Relaxed structures from a DFT study of a free-standing 0.42 nm thick (110) film of Al3Zr (I4/mmm); D023 structure, 3 atomic layers, both faces Al-terminated

They can include metastable forms, forms that only their symmetry keeps from distorting, and reference structures, such as a clean host or a free molecule. Many lattices were held, and may come from another functional.

A film (10 Al and 2 Zr atoms), relaxed in PBEsol:
12
Lattice="5.654 0 0 2.827 8.6072 0 0 0 17.8" pbc="T T F"
Al 1.477 0.362 7.545
Al 4.179 0.363 7.545
Al 1.391 4.058 7.602
Al 4.265 4.057 7.602
Al 5.655 6.556 8.2
Zr 2.828 6.494 8.439
Zr 5.655 2.112 9.318
Al 2.828 2.05 9.556
Al 4.218 4.549 10.155
Al 7.092 4.549 10.155
Al 4.304 8.244 10.212
Al 7.006 8.243 10.212

A film (10 Al and 2 Zr atoms), relaxed in PBEsol:
12
Lattice="5.654 0 0 2.827 8.6072 0 0 0 17.8" pbc="T T F"
Al 1.518 0 7.516
Al 4.136 0 7.516
Al 1.414 4.304 7.59
Al 4.241 4.304 7.59
Al 2.827 2.128 8.9
Zr 5.654 2.079 8.9
Zr 2.827 6.528 8.9
Al 5.654 6.479 8.9
Al 1.414 4.304 10.21
Al 4.241 4.304 10.21
Al 1.518 0 10.284
Al 4.136 0 10.284

A film (10 Al and 2 Zr atoms), relaxed in r2SCAN:
12
Lattice="5.654 0 0 2.827 8.6072 0 0 0 17.8" pbc="T T F"
Al 1.489 0.35 7.547
Al 4.167 0.35 7.547
Al 1.379 4.087 7.598
Al 4.277 4.087 7.597
Al 5.655 6.566 8.237
Zr 2.828 6.494 8.449
Zr 5.655 2.112 9.307
Al 2.828 2.04 9.52
Al 4.206 4.519 10.159
Al 7.104 4.519 10.159
Al 4.316 8.256 10.21
Al 6.994 8.256 10.21
